Computed values

surface reaction CH3C(CH3)C(CH3)CH3_ads → CH3C(CH2)C(CH3)CH3_ads + H_ads on RuAl(110), Al/Ru termination | harmonic transition-state theory on RPBE//rev-vdW-DF2 | log10 of the reverse rate constant in s⁻¹ at 300 °C, per site at unit coverages: 4.0 | log10 of the reactive sticking coefficient at 300 °C: -13.0
the reaction H2O* + F* → HF* + OH* on Ru(0001) precovered with 11.8 F per nm², 1.02 nm² cell | harmonic transition-state theory on rev-vdW-DF2 (remark: this method missed its lab check on clean surfaces' barriers; an adsorbed state may be short-lived) | log10 of the reverse rate constant in s⁻¹ at 300 °C, per site at unit coverages: 8.0
the reaction SiI3CH3* → CH3* + SiI3* on Si-terminated hexagonal MoSi2(10-11) | harmonic transition-state theory on RPBE//rev-vdW-DF2 (remark: the surface itself rearranges; an adsorbate has partly split) | log10 of the reverse rate constant in s⁻¹ at 300 °C, per site at unit coverages: -3.0
SiCl4* → SiCl3* + Cl* on the Sc/Si-terminated ScSi(010) surface (lattice constants c < a < b) | harmonic transition-state theory on rev-vdW-DF2 (remark: this method missed its lab check on barriers; it probably has a faster way to split; no saddle, as the path falls straight to the products; a reactant or product has no intact minimum) | log10 of the reverse rate constant in s⁻¹ at 300 °C, per site at unit coverages: -20.5
the reaction CCHCH2CCCHCHC* → CCH2CHC* + CCHCHC* on Rh(211) precovered with 5.6 O per nm², 1.07 nm² cell | harmonic transition-state theory on r²SCAN+rVV10//rev-vdW-DF2 (remark: the same calculation in rev-vdW-DF2 missed its lab check on clean surfaces' barriers; the layer rearranges into a higher form than its reference, and a lower one may exist; the barrier may be too high, as the path starts above the reactants' lowest state; the saddle has no imaginary mode on a rigid slab; the surface itself rearranges; the search may have missed a lower arrangement of the layer; the slab's lower magnetic state isn't used) | log10 of the reverse rate constant in s⁻¹ at 300 °C, per site at unit coverages: -2.4
the reaction cyclo[CH(SiCl2)CHCHCHCH]* → cyclo[CH(SiCl)CHCHCHCH]* + Cl* on Si/Ti-terminated Ti5Si3(0001) | harmonic transition-state theory on r²SCAN+rVV10//rev-vdW-DF2 (remark: the same calculation in rev-vdW-DF2 missed its lab check on barriers; run without spin, with rev-vdW-DF2's change with spin added; the program warned about an electronic state; the path may rise further; only an estimate, as no saddle converged) | log10 of the reverse rate constant in s⁻¹ at 300 °C, per site at unit coverages: 3.0
dissociation of adsorbed Si3H8 into adsorbed SiH3SiH2SiH2 and H on Ni/Si-terminated NiSi(010) (b < a < c setting) | harmonic transition-state theory on rev-vdW-DF2 (remark: this method missed its lab check on barriers; an adsorbate has partly split; the barrier may be too low, as DFT didn't follow the whole path) | log10 of the reverse rate constant in s⁻¹ at 300 °C, per site at unit coverages: 3.9
elementary step HCOOH* → HCOO* + H* on I-covered Mo(110) with 5.3 preadsorbed I atoms per nm², surface cell area 1.12 nm² | harmonic transition-state theory on RPBE//rev-vdW-DF2 (remark: the layer rearranges into a higher form than its reference, and a lower one may exist) | log10 of the reverse rate constant in s⁻¹ at 300 °C, per site at unit coverages: 0.7
the reaction Si2H6* + Br* → SiH3SiH2* + HBr* on Si-terminated TaSi2(10-12) precovered with 7.9 Br per nm², 1.53 nm² cell | harmonic transition-state theory on RPBE//rev-vdW-DF2 (remark: the surface itself rearranges; an adsorbed state may be short-lived; the layer has a lower arrangement that the search missed; the barrier may be too high, as the path starts above the reactants' lowest state; the layer rearranges into a higher form than its reference, and a lower one may exist; may include a further rebuilding of the surface) | log10 of the reverse rate constant in s⁻¹ at 300 °C, per site at unit coverages: -2.2
CH3Cl* → CH3* + Cl* on the Si-terminated Mo5Si3(110) surface | harmonic transition-state theory on RPBE//rev-vdW-DF2 | log10 of the reverse rate constant in s⁻¹ at 300 °C, per site at unit coverages: -3.6 | log10 of the reactive sticking coefficient at 300 °C: -7.0
hfac* + H2O* → Hhfac* + OH* on Ir(100), Hhfac: hexafluoroacetylacetone (enol), hfac: hexafluoroacetylacetonate | harmonic transition-state theory on RPBE//rev-vdW-DF2 | log10 of the reverse rate constant in s⁻¹ at 300 °C, per site at unit coverages: 9.4
the reaction Al(EtCp)Cl2* → AlCl2* + (EtCp)* on Al-terminated NiAl(100) | harmonic transition-state theory on RPBE//rev-vdW-DF2 | log10 of the reverse rate constant in s⁻¹ at 300 °C, per site at unit coverages: 6.5 | log10 of the reactive sticking coefficient at 300 °C: 0.0
the reaction ScCp2* + AlH(CH3)2Cl* → ScHCp2* + Al(CH3)2Cl* on Al/Sc-terminated Al3Sc(111) | harmonic transition-state theory on optB88-vdW//rev-vdW-DF2 (remark: the same calculation in rev-vdW-DF2 missed its lab check on barriers; an adsorbate's ring lies on the surface, and has nearly left its metal; the saddle is only one stage's, and another may be higher; DFT didn't follow the whole path) | log10 of the reverse rate constant in s⁻¹ at 300 °C, per site at unit coverages: 3.5
the reaction RhCp(CO)2* → Rh(cyclo[CCHCHCHCH])(CO)2* + H* on Al/Rh-terminated RhAl(110) | harmonic transition-state theory on optB88-vdW//rev-vdW-DF2 (remark: the same calculation in rev-vdW-DF2 missed its lab check on barriers; an adsorbate's ring lies on the surface, and has nearly left its metal) | log10 of the reverse rate constant in s⁻¹ at 300 °C, per site at unit coverages: 4.6
H loss from adsorbed SiH2Cl2 to give SiHCl2* and H* on the Co/Si termination of CoSi(100) after preadsorption of 3.4 CH2CHCH2/nm², surface cell area 1.17 nm² | harmonic transition-state theory on optB88-vdW//rev-vdW-DF2 (remark: the same calculation in rev-vdW-DF2 missed its lab check on clean surfaces' barriers; the layer rearranges into a higher form than its reference, and a lower one may exist) | log10 of the reverse rate constant in s⁻¹ at 300 °C, per site at unit coverages: 12.5 | log10(sr) at 300 °C, with sr the reactive sticking coefficient without blocking by the layer: 0.0
reaction SiH2I2* → SiH2I* + I* on Si-terminated PtSi(011) (axes b < a < c) precovered with 3.8 CH3 per nm², surface cell area 1.58 nm² | harmonic transition-state theory on RPBE//rev-vdW-DF2 | log10 of the reverse rate constant in s⁻¹ at 300 °C, per site at unit coverages: -3.6 | log10(sr) at 300 °C, with sr the reactive sticking coefficient without blocking by the layer: -10.5